Simulation summary

Compound, Space group, Case, Theory, Remark, Result
hydrolytic cleavage of the Si-Si bond of SiF3-SiH3 in liquid water (cluster model for Si), -, "+3 explicit H2O, pure H2O, associative", LC-ωPBE-D3(BJ)/SMD//B3LYP-D4, this method missed its lab check, "ΔG of the reactant complex vs. separated reactants (25 °C) 23.4 kJ mol⁻¹; relative Gibbs energy of TS1 (Si-O bond forming and H transfer, 25 °C, separated reactants taken as zero) 51.4 kJ mol⁻¹; G(adduct intermediate) − G(separated reactants) at 25 °C 18.6 kJ mol⁻¹; G_rel of TS2 (Si–Si scission + 3 H transfers, 25 °C, zero at isolated reactants) 112.7 kJ mol⁻¹; G_rel of the product complex (25 °C, reference: infinitely separated reactants) -84.2 kJ mol⁻¹"
CCHCHCO/Ni(111), -, -, optB88-vdW//rev-vdW-DF2, the same calculation in rev-vdW-DF2 missed its lab check, "reaction energy to form it from the gases CH4, H2O and H2 4.95 eV"
the reaction Ru(CH2CHCHCH2)(PhEt)* → Ru(CH2CHCHCH)(PhEt)* + H* on Ru(10-15), -, PhEt: ethylbenzene, r2SCAN+rVV10//rev-vdW-DF2, this method puts whole depositions too far uphill, reaction energy for separately adsorbed reactants and products -1.89 eV
O⁺ fragment ion production via e⁻ + PbOCl2 → PbCl2 + O⁺ + 2e⁻ in the gas phase, -, -, ωB97M-V//ωB97X-D3(BJ), not checked against measurements, thermochemical threshold Eth(0 K) 14.61 eV
amorphous indium gallium zinc oxide with an atomic ratio of In:Ga:Zn = 3:2:1, -, "In atom (bonded to 5 O at 2.03 to 2.36 Å), quenched, defect-free, sample ID 2", HSE06 on r2SCAN geometries, "such values missed their lab check, which had only other elements; a learned potential made the glass", C_Q (e²qQ/h) of ¹¹⁵In -169 MHz
interface-adjacent O vacancy for o-Hf0.5Zr0.5O2(100) on a-SiO2, -, "d = 3.3 Å from interface 2 into a-SiO2, local coordination 2 × Si", hybrid DFT (HSE06), one site in one model; a metastable level; this method missed its lab check, "trap level Et(+2/+1) referenced to EV of orthorhombic Hf0.5Zr0.5O2 2.19 eV; transition level below conduction band of orthorhombic Hf0.5Zr0.5O2 (+2/+1) 3.38 eV; thermodynamic transition level ε(+2/+1) relative to the valence band maximum of amorphous SiO2 2.72 eV; trap depth below the conduction band of amorphous SiO2, +2/+1 transition 4.75 eV; trap level Et(+1/0) referenced to EV of orthorhombic Hf0.5Zr0.5O2 0.80 eV; transition level below conduction band of orthorhombic Hf0.5Zr0.5O2 (+1/0) 4.77 eV"
gas-phase reaction Hf(CH3)2Cp2 → Hf(cyclo[CCHCHCHCH])(CH3)Cp + CH4, -, -, PBE0-D3(BJ), -, ν‡ (magnitude of the imaginary frequency) 789 cm^-1; transition-state C–H bond length for the bond being broken 1.648 Å; transition-state Hf–C bond length for the bond being broken 2.471 Å; C-H bond length in the transition state (forming bond) 1.275 Å
bilayer H-MoTe2 with 3R-type AbA BcB stacking, -, "out-of-plane pressure of 8 GPa, stacking labeled bottom to top, anions in uppercase", HSE06-D3(BJ) on r2SCAN+rVV10 geometries, not checked against measurements, electrostatic potential difference (vacuum above minus vacuum below) -140.5 mV
bare C54-TiSi2(001), -, "reaction [C2H3O2]* + Hf(NMe2)4 → NMe2* + [C2H3O2]Hf(NMe2)3* (Hf(NMe2)4 = tetrakis(dimethylamido)hafnium) at a full inhibitor layer of acetic acid (bound by AcOH → C2H3O2* + H*; 3.2 per nm²), 1.57 nm² cell, gas at 10 Pa", transition-state theory on rev-vdW-DF2//r2SCAN+rVV10, "not checked against measurements; from a constrained structure, not a true saddle; the product can fall back, so it assumes a further step that takes 1 s; the slab has a lower form; with estimated vibrations", "log10(net TOF / s⁻¹) at 150 °C, without competing reactions -19.0; log10(net TOF / s⁻¹) at 250 °C, without competing reactions -19.2; log10(net TOF / s⁻¹) at 350 °C, without competing reactions -19.4"
titanium silicon carbide, #194, "Cu diffusing by the vacancy mechanism, substitutional on the Si site, paired with V_Si", optB86b-vdW on r2SCAN geometries, not checked against measurements, "Eb(solute–vacancy), with Eb > 0 for attraction -0.02 eV"
"amorphous SiOCN (hydrogen content 11 at.%, cell composition Si40O40N18C10H14)", -, "one Xe atom, most stable location in one simulation box, center-to-nearest-atom distance in undisturbed glass: 3.18 Å, shortest contact: Xe···H 3.20 Å", PBE0-D3(BJ) on r2SCAN+rVV10 geometries, not checked against measurements; the glass is a bond-switching model, "dissolution energy (referenced to the free gas, negative if favorable) -0.51 eV"
NiAl, Pm-3m, "free-standing 0.61 nm thick (110) film, 3 atomic layers, with 8.6 O atoms/nm² adsorbed in an ordered layer on the top face, 300 K, current along [001]", PBEsol on rescaled r2SCAN geometries, not checked against measurements, width-normalized ballistic conductance 6.64 G₀/nm; specific ballistic conductance Gb/A 0.848 ×10¹⁵ S/m²; area-normalized ballistic conductance relative to bulk 0.852; fraction of bulk conductivity at the same constant scattering time 0.537; ballistic conductance ratio G/G_clean (same crystallographic direction) 0.706
Y2Si2O7 (amorphous), -, "reaction Si-O + H2O → Si-OH + H-O of one molecule with one Si-O bond, one scissile bond (1.62 Å, chosen for a low TS), attacked Si center bound to 4 O, leaving-group O to 1 Si and 2 Y at 94° and 126° to the scissile bond", PBE0-D3(BJ) on r2SCAN+rVV10 geometries, not checked against measurements; a learned potential made the glass; other bonds change too; the search is unsure in glasses with a metal, energy of the pre-reaction complex relative to the gas-phase molecule and the bare glass -1.04 eV
amorphous indium gallium zinc oxide with an atomic ratio of In:Ga:Zn = 2:1:1, -, "Ga atom (bonded to 5 O; 2.85 Å from the defect) at an O vacancy (charge +2; the missing O was bonded to 2 In and 2 Zn; nearest metals Zn at 2.2 Å, Zn at 2.4 Å, In at 2.5 Å, In at 2.7 Å and Ga at 2.9 Å)", LAK on r2SCAN geometries, "such values missed their lab check; a learned potential made the glass; includes a lasting rearrangement of the glass; the sign means little, as η is near 1", ⁷¹Ga C_Q 10.1 MHz
HfO2 (amorphous), -, "reaction Hf-O + H2O → Hf-OH + H-O of one molecule with one Hf-O bond, for the bond with the lowest-energy transition state found", r2SCAN on r2SCAN+rVV10 geometries, "barely checked against measurements; a learned potential made the glass; probably about 0.2 eV too low, to judge by coupled cluster on molecules; the search is unsure in glasses with a metal; the molecule may have easier ways to react; the attacked bond doesn't fully break", energy barrier relative to the most stable pre-reaction complex at the bond 0.21 eV
amorphous In-Ga-Zn oxide (In:Ga:Zn = 1:3:2), -, "O atom (bonded to 2 Ga and 1 Zn at 1.85 to 2.06 Å), defect-free, quenched sample 4", LAK on r2SCAN geometries, such values missed their lab check; a learned potential made the glass, C_Q(¹⁷O) -4.20 MHz